Computed values

## Pt2Al3 [#164], -0.8% biaxial strain in the (0001) plane
GGA-PBEsol results
strain normal to the (0001) plane: 0.592 %

## Ge2Ga2Te5 [#164], +3% biaxial strain in the (0001) plane
rev-vdW-DF2 results
strain normal to the (0001) plane: -4.387 %

## In3GaSe4 [#156], -1% biaxial strain in the (0001) plane
PBE+D3(BJ) results
strain normal to the (0001) plane: 0.603 %

## Y2CdP2Br2 [#160], -0.75% biaxial strain in the (0001) plane
r²SCAN results
strain normal to the (0001) plane: 0.627 %